Simulation summary

formula  space group  system  method  remark  semilocal ionisation energy [eV]  semilocal electron affinity [eV]
Pt4Br5F11(1 0 0) surface  P1  -  r2SCAN+rVV10  from the mean of two unlike faces  8.15  6.81
CuF2  Cmc21  (010) surface  r2SCAN+rVV10  -  8.34  6.69
NiNb3F18(0001) surface  R-3  -  r2SCAN+rVV10  -  10.27  9.30
Ge7Se12F4(0 0 1) surface  I-4  -  r2SCAN+rVV10  -  7.12  5.69
CdGa2SiAs4  I-42m  (110) surface, against: TiO2  r2SCAN+rVV10  -  5.20  4.34
K3DyMgHfO6  P6322  (0001) surface  r²SCAN  4f levels left out  1.26  -3.52
Rb2LiAlAs2(0 1 0) surface  Ibam  -  r2SCAN+rVV10  -  1.74  -0.11
Sm2MgZrO6(1 1 -2) surface  P21/c  against: GaAs  r²SCAN  4f levels left out  6.94  1.94
CsCu2TaS4  Ama2  (010) surface  r2SCAN+rVV10  -  4.35  2.04